Q: What does HSE12 give for CaHfSb<sub>2</sub> (R3m, rhombohedral) (using the CaTiSb<sub>2</sub> cell parameters)?
A: The calculated E<sub>g</sub> is 0.0 eV.